a collision-limit estimate on CCSD(T)//PBE0-D3(BJ) run on gas-phase reaction AlMeCl2(AsH3) → AlMeCl2 + AsH3 (remark: not checked against measurements) finished: log₁₀ of the upper-bound high-pressure-limit rate coefficient in s⁻¹ at 200 °C = 12.5
a collision-limit estimate on CCSD(T)//PBE0-D3(BJ) run on gas-phase reaction Mo(CO)5(NMe3) → Mo(CO)5 + NMe3 (remark: not checked against measurements) finished: log₁₀ of the upper-bound high-pressure-limit rate coefficient in s⁻¹ at 200 °C = 2.9
a collision-limit estimate on r2SCAN-D4//PBE0-D3(BJ) run on gas-phase reaction ZnCpMe → ZnCp + Me (remark: not checked against measurements) finished: log₁₀ of the upper-bound high-pressure-limit rate coefficient in s⁻¹ at 200 °C = -13.4, log₁₀ of the upper-bound high-pressure-limit rate coefficient in s⁻¹ at 300 °C = -7.9, log₁₀ of the upper-bound high-pressure-limit rate coefficient in s⁻¹ at 400 °C = -4.0
a collision-limit estimate on ωB97M-V//PBE0-D3(BJ) run on gas-phase reaction Sr(C5Me5)2 → Sr(C5Me5) + C5Me5 (remark: not checked against measurements) finished: log₁₀ of the upper-bound high-pressure-limit rate coefficient in s⁻¹ at 200 °C = -17.9, log₁₀ of the upper-bound high-pressure-limit rate coefficient in s⁻¹ at 300 °C = -11.4, log₁₀ of the upper-bound high-pressure-limit rate coefficient in s⁻¹ at 400 °C = -6.8
a collision-limit estimate on CCSD(T)//PBE0-D3(BJ) run on the gas-phase reaction Hf(NHtBu)(OMe)3 → Hf(OMe)3 + NHtBu (remark: not checked against measurements) finished: log₁₀ of the upper-bound high-pressure-limit rate coefficient in s⁻¹ at 200 °C = -25.0, log₁₀ of the upper-bound high-pressure-limit rate coefficient in s⁻¹ at 300 °C = -17.0, log₁₀ of the upper-bound high-pressure-limit rate coefficient in s⁻¹ at 400 °C = -11.4
a collision-limit estimate on ωB97M-V//PBE0-D3(BJ) run on the gas-phase reaction AlMeF2 → AlF2 + Me (remark: not checked against measurements) finished: log₁₀ of the upper-bound high-pressure-limit rate coefficient in s⁻¹ at 200 °C = -22.8, log₁₀ of the upper-bound high-pressure-limit rate coefficient in s⁻¹ at 300 °C = -15.7, log₁₀ of the upper-bound high-pressure-limit rate coefficient in s⁻¹ at 400 °C = -10.8
a collision-limit estimate on ωB97M(2)//PBE0-D3(BJ) run on gas-phase reaction Mo(PF3)6 → Mo(PF3)5 + PF3 (remark: not checked against measurements) finished: log₁₀ of the upper-bound high-pressure-limit rate coefficient in s⁻¹ at 200 °C = -0.1
a collision-limit estimate on ωB97M(2)//PBE0-D3(BJ) run on gas-phase reaction [Cd(OEt)2]2 → 2 Cd(OEt)2 (remark: not checked against measurements) finished: log₁₀ of the upper-bound high-pressure-limit rate coefficient in s⁻¹ at 200 °C = 1.2
a collision-limit estimate on ωB97M(2)//PBE0-D3(BJ) run on gas-phase reaction Ru(CO)4 → Ru(CO)3 + CO (remark: not checked against measurements) finished: log₁₀ of the upper-bound high-pressure-limit rate coefficient in s⁻¹ at 200 °C = -0.8
a collision-limit estimate on ωB97M(2)//PBE0-D3(BJ) run on the gas-phase reaction MnCp(CO)2(NCMe) → MnCp(CO)(NCMe) + CO, NCMe: acetonitrile (remark: not checked against measurements; far from the other functionals) finished: log₁₀ of the upper-bound high-pressure-limit rate coefficient in s⁻¹ at 200 °C = -10.1, log₁₀ of the upper-bound high-pressure-limit rate coefficient in s⁻¹ at 400 °C = -1.4
a collision-limit estimate on r2SCAN-D4//PBE0-D3(BJ) run on gas-phase reaction Cu(acac)(CNMe) → Cu(acac) + CNMe, CNMe: methyl isocyanide, acac: acetylacetonato (remark: not checked against measurements) finished: log₁₀ of the upper-bound high-pressure-limit rate coefficient in s⁻¹ at 200 °C = -6.3, log₁₀ of the upper-bound high-pressure-limit rate coefficient in s⁻¹ at 300 °C = -2.2, log₁₀ of the upper-bound high-pressure-limit rate coefficient in s⁻¹ at 400 °C = 0.7
a collision-limit estimate on ωB97M(2)//PBE0-D3(BJ) run on gas-phase reaction TiF(OMe)3 → Ti(OMe)3 + F (remark: not checked against measurements) finished: log₁₀ of the upper-bound high-pressure-limit rate coefficient in s⁻¹ at 200 °C = -44.1, log₁₀ of the upper-bound high-pressure-limit rate coefficient in s⁻¹ at 300 °C = -33.2, log₁₀ of the upper-bound high-pressure-limit rate coefficient in s⁻¹ at 400 °C = -25.6
a collision-limit estimate on CCSD(T)//PBE0-D3(BJ) run on gas-phase reaction Ti(NMe2)(OMe)3 → Ti(OMe)3 + NMe2 (remark: not checked against measurements) finished: log₁₀ of the upper-bound high-pressure-limit rate coefficient in s⁻¹ at 200 °C = -13.3, log₁₀ of the upper-bound high-pressure-limit rate coefficient in s⁻¹ at 300 °C = -7.5, log₁₀ of the upper-bound high-pressure-limit rate coefficient in s⁻¹ at 400 °C = -3.4
a collision-limit estimate on ωB97M(2)//PBE0-D3(BJ) run on gas-phase reaction Ti(OMe)4 → Ti(OMe)3 + OMe (remark: not checked against measurements) finished: log₁₀ of the upper-bound high-pressure-limit rate coefficient in s⁻¹ at 200 °C = -23.5, log₁₀ of the upper-bound high-pressure-limit rate coefficient in s⁻¹ at 300 °C = -15.9, log₁₀ of the upper-bound high-pressure-limit rate coefficient in s⁻¹ at 400 °C = -10.6
a collision-limit estimate on ωB97M(2)//PBE0-D3(BJ) run on gas-phase reaction MgCp(CF3) → MgCp + CF3 (remark: not checked against measurements) finished: log₁₀ of the upper-bound high-pressure-limit rate coefficient in s⁻¹ at 200 °C = -13.0, log₁₀ of the upper-bound high-pressure-limit rate coefficient in s⁻¹ at 300 °C = -7.5, log₁₀ of the upper-bound high-pressure-limit rate coefficient in s⁻¹ at 400 °C = -3.7
a collision-limit estimate on CCSD(T)//PBE0-D3(BJ) run on gas-phase reaction AlMeCl2(NH3) → AlMeCl2 + NH3 (remark: not checked against measurements) finished: log₁₀ of the upper-bound high-pressure-limit rate coefficient in s⁻¹ at 200 °C = 3.1, log₁₀ of the upper-bound high-pressure-limit rate coefficient in s⁻¹ at 300 °C = 5.6, log₁₀ of the upper-bound high-pressure-limit rate coefficient in s⁻¹ at 400 °C = 7.4